First-principles data

| Compound | Space group | System | Method | Remark | Result |
|---|---|---|---|---|---|
| WAl5 | No. 182 | - | HSE12s | - | mean density of states in a window of roughly ±0.4 eV centred on EF 0.141 states/eV per atom |
| Sr2PtAl | R3m | neutral Sr interstitial, 28-atom cell | HISS | - | mean density of states in a window of roughly ±0.4 eV centred on EF 0.656 states/eV per atom |
| TiNbO4 | No. 8 | N replacing O (N_O) (site 7 of 9), doped with 4.17% nitrogen | r2SCAN | doubtful: the result may have an error that comes from the set-up or the analysis | mean density of states in a window of roughly ±0.4 eV centred on EF 0.347 states/eV per atom |
| ZrNi4Ag | No. 216 | - | HSEsol | - | mean density of states in a window of roughly ±0.4 eV centred on EF 0.403 states/eV per atom |
| Cu4GaP10 | No. 160 | neutral P monovacancy (V_P) (site 4 of 4), periodic cell with 30 atoms | PBEsol | - | mean density of states in a window of roughly ±0.4 eV centred on EF 0.228 states/eV per atom |
| Sc3RuCoGa4 | No. 143 | Cd replacing Ga (Cd_Ga) (4-fold site), sublattice concentration 1/12 | r2SCAN | - | mean density of states in a window of roughly ±0.4 eV centred on EF 0.539 states/eV per atom |
| BaCoGa4 | No. 51 | - | optB88-vdW | - | mean density of states in a window of roughly ±0.4 eV centred on EF 0.494 states/eV per atom |
| CaIr4Zn8 | No. 139 | neutral Zn monovacancy (V_Zn) (next to 4 Ir and 6 Zn), periodic cell with 26 atoms | HSE06 | - | mean density of states in a window of roughly ±0.4 eV centred on EF 0.300 states/eV per atom |
| Nb3CN2 | No. 4 | H replacing N (H_N) (site 1 of 2), sublattice concentration 1/8 | HSEsol+SOC | - | mean density of states in a window of roughly ±0.4 eV centred on EF 0.269 states/eV per atom |
| Hf3Zr3GeSi2 | No. 189 | - | r2SCAN | - | mean density of states in a window of roughly ±0.4 eV centred on EF 0.566 states/eV per atom |
| K2TaRuO6 | No. 225 | Nb replacing Ta (Nb_Ta), sublattice concentration 1/4 | TM | not the ground state; doubtful | mean density of states in a window of roughly ±0.4 eV centred on EF 0.327 states/eV per atom; spin polarization P close to the Fermi level 7.12 %; total spin magnetic moment of the cell 2.606 μB; largest atomic spin magnetic moment 1.465 μB |
| Sc3Si2 | No. 127 | neutral Si monovacancy (V_Si), periodic cell with 30 atoms | BEEF-vdW | - | mean density of states in a window of roughly ±0.4 eV centred on EF 0.964 states/eV per atom |
| Ti6CoGa2 | No. 189 | neutral H interstitial (H_i), periodic cell with 27 atoms | r²SCAN+rVV10 | - | mean density of states in a window of roughly ±0.4 eV centred on EF 1.019 states/eV per atom |
| BaLa2Co | No. 160 | Au replacing Co (Au_Co), sublattice concentration 1/7 | HSE06 | - | mean density of states in a window of roughly ±0.4 eV centred on EF 0.920 states/eV per atom |
| Ca3WN3 | No. 176 | - | HSE06 | - | mean density of states in a window of roughly ±0.4 eV centred on EF 0.312 states/eV per atom |
| Mg3Sc3Rh2 | No. 189 | neutral Sc-on-Mg antisite (Sc_Mg), periodic cell with 24 atoms | HSE06 | - | mean density of states in a window of roughly ±0.4 eV centred on EF 0.557 states/eV per atom |
| auricupride (AuCu3) | - | Bi replacing Au (Bi_Au), sublattice concentration 1/8 | r2SCAN | - | mean density of states in a window of roughly ±0.4 eV centred on EF 0.276 states/eV per atom |
| LaAg6Al2 | No. 123 | - | PBEsol | - | mean density of states in a window of roughly ±0.4 eV centred on EF 0.432 states/eV per atom |
| RuW3Ni2Cu2Al8 | Fmmm | - | PBEsol | - | mean density of states in a window of roughly ±0.4 eV centred on EF 0.506 states/eV per atom; Hill shear modulus 62.89 GPa; Young's modulus (Voigt–Reuss–Hill average) 168.0 GPa; maximum phonon frequency at Γ (simulation cell) 361.6 1/cm; isotropic Poisson ratio (VRH) 0.335; longitudinal wave speed cL in a polycrystal 5.454 km s⁻¹ |
| NiSn2 | Pnma | - | HISS | - | mean density of states in a window of roughly ±0.4 eV centred on EF 0.376 states/eV per atom |
| Pd3Se8 | R-3 | neutral H interstitial, 44-atom cell | r2SCAN | - | mean density of states in a window of roughly ±0.4 eV centred on EF 0.539 states/eV per atom |
| A15 Nb3Te | - | - | HSE03 | - | mean density of states in a window of roughly ±0.4 eV centred on EF 0.424 states/eV per atom |
| PdCuZn2 | No. 123 | neutral Cu-on-Zn antisite (Cu_Zn), periodic cell with 32 atoms | HSE06 | - | mean density of states in a window of roughly ±0.4 eV centred on EF 0.274 states/eV per atom |
| Au7Ag2 | No. 162 | neutral Ag monovacancy (V_Ag), periodic cell with 27 atoms | PBEsol | doubtful | mean density of states in a window of roughly ±0.4 eV centred on EF 0.340 states/eV per atom |